Computed values

layered LCO(11$\bar{2}$0) (R$\bar{3}$m) (7.1 Å thin film) was studied in PBE, where its surface energy equals 2.13 J/m².
A (100) slab of SnO$_2$ (stannic oxide) (P4$_2$/nmc) (14.4 Å thin film) was studied in LDA (remark: doubtful: it includes the strain energy of another functional's geometry), where its surface energy equals 1.28 J/m².
Within PBEsol, NiVTe$_4$(010) (P2$_1$/m) (5.4 Å thin film) is found to have a surface energy of 0.56 J/m².
WMoSi$_4$(101) (P4/mmm) (5.9 Å thin film) was studied in PBE (remark: doubtful: it includes the strain energy of another functional's geometry), where its surface energy equals 2.27 J/m².
Within vdW-DF2, NaLiY$_2$Se$_4$(010) (C2/m) (10.1 Å thin film) (remark: doubtful: it includes the strain energy of another functional's geometry) is found to have a surface energy of 0.81 J/m².
In$_2$AsSb(11$\bar{2}$0) (P3m1) (6.8 Å thin film) was studied in LDA (remark: doubtful: it includes the strain energy of another functional's geometry), where its surface energy equals 0.51 J/m².
Within PBEsol, a (100) slab of WP$_2$ (tungsten diphosphide) (C2/m) (7.4 Å thin film) is found to have a surface energy of 1.82 J/m².
Within r2SCAN, the (10-11) surface of NaIn2 (P6/mmm) (11.1 Å film) (remark: doubtful: it includes the strain energy of another functional's geometry) is found to have a surface energy of 0.35 J/m².
HfWC(11$\bar{2}$0) (P3m1) (4.6 Å thin film) was studied in PBEsol, where its surface energy equals 3.15 J/m².
Within PET-MAD-S 1.6 (machine-learned potential), V$_3$B$_4$(100) (Immm) (7.4 Å thin film) is found to have a surface energy of 4.06 J/m².
The (110) surface of Co2Pd (I4/mmm) (9.2 Å film) was studied in MEAM (force field), where its surface energy equals 2.15 J/m².
Within PBE, Ga$_3$Al$_2$P$_5$(11$\bar{2}$0) (R3m) (3.9 Å thin film) is found to have a surface energy of 0.63 J/m².
The (11-20) surface of InBP2 (P3m1) (3.6 Å film) was studied in PBE (remark: doubtful: it includes the strain energy of another functional's geometry), where its surface energy equals 0.06 J/m².
Within PBEsol, CoMn(110) (Pm$\bar{3}$m) (4.0 Å thin film) is found to have a surface energy of 2.78 J/m².
layered perovskite KLaTiO$_4$(100) (9.5 Å thin film) was studied in SevenNet-0 (machine-learned potential), where its surface energy equals 0.74 J/m².
Within PET-MAD-S 1.6 (machine-learned potential), InAl$_2$(10$\bar{1}$0) (P$\bar{3}$m1) (10.6 Å thin film) is found to have a surface energy of 0.49 J/m².
Within PBE, RuSeTe(100) (Pmn2$_1$) (5.9 Å thin film) is found to have a surface energy of 1.10 J/m².
VMnC(100) (I$\bar{4}$m2) (5.9 Å thin film) was studied in PBEsol (remark: doubtful), where its surface energy equals 2.33 J/m².
Within PET-OMat-S (machine-learned potential), cristobalite-like germanium diselenide(110) (I$\bar{4}$2d) (10.2 Å thin film) is found to have a surface energy of 0.39 J/m².
The (11-20) surface of LiRh (P-6m2) (7.9 Å film) was studied in PBE (remark: doubtful: it includes the strain energy of another functional's geometry), where its surface energy equals 1.51 J/m².
Within PBE, bcc iron(110) (17.7 Å thin film) (remark: doubtful: it includes the strain energy of another functional's geometry) is found to have a surface energy of 2.66 J/m². Experiment gives Fe (δ, Im-3m) a mean surface energy of 2.08 J/m² (at the melting point).
AgCu(11$\bar{2}$0) (R$\bar{3}$m) (6.9 Å thin film) was studied in PBEsol, where its surface energy equals 1.30 J/m².
Co$_2$Al(11$\bar{2}$0) (P$\bar{3}$m1) (5.9 Å thin film) was studied in PET-OMat-S (machine-learned potential), where its surface energy equals 2.08 J/m².
Within MACE-MPA-0 (machine-learned potential), Sr$_2$AuC(001) (Cmcm) (12.5 Å thin film) is found to have a surface energy of 0.43 J/m².
Within PBE, a (010)-oriented surface of Nb₂WCN₂ (Amm2) (13.3 Å thick) is found to have a surface energy of 2.94 J/m².
A (010) slab of nisbite (nickel diantimonide) (9.5 Å thin film) was studied in MACE-MPA-0 (machine-learned potential), where its surface energy equals 0.60 J/m².
Within PBE, W$_2$Mo$_3$(100) (C2/m) (19.2 Å thin film) (remark: doubtful: it includes the strain energy of another functional's geometry) is found to have a surface energy of 3.06 J/m².
NbSiC$_2$(10$\bar{1}$0) (P6$_3$mc) (8.2 Å thin film) was studied in r2SCAN, where its surface energy equals 1.58 J/m².
Within PET-MAD-S 1.6 (machine-learned potential), Ta$_2$NbGe$_6$(001) (C222) (13.5 Å thin film) is found to have a surface energy of 1.72 J/m².
KAg$_3$Se$_2$(110) (C2/m) (12.7 Å thin film) was studied in PBE, where its surface energy equals 0.18 J/m².
CsVBr$_3$(11$\bar{2}$0) (P6$_3$/mmc) (7.5 Å thin film) was studied in PBE (remark: not the ground state; doubtful: it includes the strain energy of another functional's geometry), where its surface energy equals 0.15 J/m².
BiInAsSb(11$\bar{2}$0) (R3m) (4.1 Å thin film) was studied in PBE, where its surface energy equals 0.16 J/m².